Calculated properties

Within DD-PBE0 on HSE06 geometries, a vacancy of Sn in rutile SnO2 in P42/mnm (charge -2, spin 1, about Ci symmetry, nucleus: Sn with 6 O at 2.04 to 2.07 Å, 3.96 Å from the atom with the most spin, mean of 2 alike) (remark: this charge is never the stable one; the isotropic part lacks core polarization) is found to have a ¹¹⁹Sn isotropic hyperfine parameter of 9.68 MHz and an axial component b of the tin-119 hyperfine tensor (A∥ = A_iso + 2b) of -0.22 MHz.